Computed values

Task: estimate the ωB97X-D3(BJ) result for the gas-phase formation of Rh(SiH3)(CO)2 and HCl from RhCl(CO)2 and SiH4 by silylation.
Answer: length of the new rhodium–silicon bond in the first reaction product 2.29 angstrom, MBO of the newly formed Rh–Si bond in product 1 1.06, Hirshfeld partial charge on the Rh atom of the first product 0.07 e, d(H–Cl) of the new bond in the second product 1.28 angstrom and Mayer's bond order for the new hydrogen-chlorine bond in the second-listed product 0.99